- HfTa2Nb2C5 (space group R-3m), -1.5% biaxial strain in the (0001) plane: PET-MAD-S 1.6 (machine-learned potential) energy relative to the unstrained cell 7.080 meV/atom, mean in-plane stress, positive in tension -6.595 GPa
- cubic CsPbF3 (space group Pm-3m), -1% uniaxial strain along [111]: MACE-MPA-0 (machine-learned potential) energy relative to the unstrained cell 0.230 meV/atom, uniaxial stress, positive in tension -0.316 GPa
- As2 In4 P1 Sb1 (space group Amm2), +0.8% uniaxial strain along [010]: DFT (r2SCAN) energy relative to the unstrained cell 0.435 meV/atom, uniaxial stress, positive in tension 0.589 GPa
- Au4 Li1 (space group R-3m), -1.5% biaxial strain in the (0001) plane: SevenNet-l3i5 (machine-learned potential) energy relative to the unstrained cell 5.439 meV/atom, mean in-plane stress, positive in tension -3.670 GPa
- Al1 As4 Ga6 P3 (space group R3m), -1% biaxial strain in the (0001) plane: GFN1-xTB (tight binding) energy relative to the unstrained cell 1.975 meV/atom, mean in-plane stress, positive in tension -1.405 GPa
- MoRu (space group P-6m2), +0.8% biaxial strain in the (0001) plane: PET-MAD-S 1.6 (machine-learned potential) energy relative to the unstrained cell 1.586 meV/atom, mean in-plane stress, positive in tension 2.191 GPa
- Ge1 Si1 Ti2 (space group Pmmm), +1.5% biaxial strain in the (001) plane: DFT (PBEsol) (remark: doubtful) energy relative to the unstrained cell 4.529 meV/atom
- Hf1 O8 Zr3 (space group I-42m), +0.75% biaxial strain in the (110) plane: DFT (PBEsol) energy relative to the unstrained cell 1.104 meV/atom, mean in-plane stress, positive in tension 2.079 GPa
- CuAgBr2 (space group R3m), -1% uniaxial strain along [0001]: DFT (PBEsol) energy relative to the unstrained cell 0.275 meV/atom, uniaxial stress, positive in tension -0.354 GPa
- Bi1 Sb1 Se1 Te2 (space group R3m), -2.4% uniaxial strain along [0001]: PBE+D3(BJ) energy relative to the unstrained cell 2.248 meV/atom, uniaxial stress, positive in tension -0.902 GPa
- Cu3 Ni3 Sn2 (space group Pmm2), +0.5% biaxial strain in the (001) plane: MACE-MPA-0 (machine-learned potential) energy relative to the unstrained cell 0.398 meV/atom, mean in-plane stress, positive in tension 0.933 GPa
- Li1 Na1 Sb2 Se4 (space group Pmm2), +1% uniaxial strain along [001]: DFT (PBE) energy relative to the unstrained cell 0.199 meV/atom, uniaxial stress, positive in tension 0.246 GPa
- Ga4 S2 Se1 Te1 (space group P3m1), -3% biaxial strain in the (0001) plane: PET-MAD-S 1.6+D3(BJ) (machine-learned potential) energy relative to the unstrained cell 17.09 meV/atom, mean in-plane stress, positive in tension -3.978 GPa
- Ba4 Bi3 Na1 O1 (space group I4/mcm), +3% uniaxial strain along [001]: MACE-MPA-0 (machine-learned potential) energy relative to the unstrained cell 3.851 meV/atom, uniaxial stress, positive in tension 1.168 GPa
- Ge5 Si3 (space group Cm), +3% uniaxial strain along [100]: GFN1-xTB (tight binding) energy relative to the unstrained cell 7.101 meV/atom, uniaxial stress, positive in tension 3.195 GPa
- cubic BaZrO3 (space group Pm-3m), +1.6% uniaxial strain along [111], other dimensions held: PET-OMAD-S (machine-learned potential) energy relative to the unstrained cell 2.988 meV/atom, uniaxial stress, positive in tension 4.024 GPa